{"formula": "YB4", "sg": "#127", "case": "P(B) (site 1 of 3), 1-in-32 replacement", "xc": "r²SCAN", "density of states within about 0.4 eV of the Fermi energy [states/eV per atom]": 0.124}
{"formula": "Mg2Al3B10", "sg": "#191", "xc": "HSE06", "density of states within about 0.4 eV of the Fermi energy [states/eV per atom]": 0.077, "polycrystalline shear modulus in the Voigt-Reuss-Hill approximation [GPa]": 124.6, "isotropic Young's modulus in the Voigt–Reuss–Hill (VRH) scheme [GPa]": 305.4, "elastic stiffness constant C11 [GPa]": 591.2, "elastic stiffness constant C12 [GPa]": 89.00, "elastic stiffness constant C13 [GPa]": -20.89}
{"formula": "Sc4SiTe3", "sg": "P2/c", "case": "neutral Si vacancy, 32-atom cell", "xc": "MS-B86bl", "density of states within about 0.4 eV of the Fermi energy [states/eV per atom]": 0.554}
{"formula": "VTaC2", "sg": "#99", "case": "neutral Ta(V) (site 3 of 3), cell size N_atoms = 48", "xc": "r²SCAN", "density of states within about 0.4 eV of the Fermi energy [states/eV per atom]": 0.429}